Computed values

## Al3 Ni2 (P-3m1), fluorine in an interstitial position, under 1 bar of F2, if no compound forms
r2SCAN+rVV10 on rescaled r2SCAN geometries results
remark: not checked against measurements; beyond the dilute limit, so only a formal value
log10 of the solubility in F atoms per host atom (100 °C): 32.0
log10 of the solubility in F atoms per host atom (400 °C): 16.0
log10 of the solubility in F atoms per host atom (800 °C): 8.7

## Si3 Ti5 (P6_3/mcm), fluorine in an interstitial position, under 1 bar of F2, if no compound forms
RPBE on rescaled r2SCAN geometries results
remark: not checked against measurements; beyond the dilute limit, so only a formal value
log10 of the solubility in F atoms per host atom (100 °C): 41.1
log10 of the solubility in F atoms per host atom (400 °C): 20.7
log10 of the solubility in F atoms per host atom (800 °C): 11.2